According to DFT-LDA, PtRu in R-3m has an electronic density of states near the Fermi level (within about 0.2 eV) of 1.416 states/eV per atom and a mean Fermi velocity ⟨v_F⟩ of 4.322 10⁵ m/s. According to HISS, a (11-20)-oriented BiInTe2 surface in R3m (11.0 Å slab) has a computed E_g (direct) of 1.101 eV. At the MVS level, a film, in (11-20) orientation, of Gd2O3 (~7 Å thick) shows a maximum local spin moment of 6.762 μB. According to r²SCAN+rVV10, the P_S defect in Cd4SSe2Te in Amm2 (1 of 4 replaced) has a computed largest spacing between adjacent energy levels near the Fermi level of 0.800 eV and a computed E_gap (HOMO-LUMO) of 0.000 eV. According to AM05, Al3Co4In in Pmmm has an electronic density of states near the Fermi level (within about 0.4 eV) of 0.601 states/eV per atom. According to r²SCAN+D4, the Te_Hg^{0} defect in HgKNaTe2 in I-4m2 (25-site supercell, all Δμ = 0 relative to the elemental phases) has a defect formation enthalpy ΔH_f of 0.98 eV. At the vdW-DF3-opt1 level, the Ni_Al defect in Al2CTa3 in P4132 (1 of 16 replaced) shows a computed E_gap (HOMO-LUMO) of 0.000 eV. At the r²SCAN+D3(BJ) level, a sheet of HfZrS2Se2 in Cm (1 layer) shows a cleaving energy of 0.34 J/m2. According to r2SCAN meta-GGA, a (11-20)-oriented GaHgSbTe surface in R3m (8.9 Å slab) has an E_vac − E_VBM of 5.04 eV. According to optPBE-vdW, a (110)-oriented In2SrY3 surface in Pmc21 (9.3 Å slab) has an electronic density of states near the Fermi level (within about 0.2 eV) of 1.040 states/eV per atom. At the HSE06 hybrid DFT level, a (11-20)-oriented CoNiPt2 surface in R-3m (8.0 Å slab) (remark: doubtful: it includes the strain energy of another functional's geometry) shows a γ_surf of 2.06 J/m2. According to r2SCAN meta-GGA, the V_Al^{0} defect in AlAsGeSr2 in P-1 (30-atom supercell) has a computed largest spacing between adjacent energy levels near the Fermi level of 0.481 eV and a computed E_gap (HOMO-LUMO) of 0.000 eV.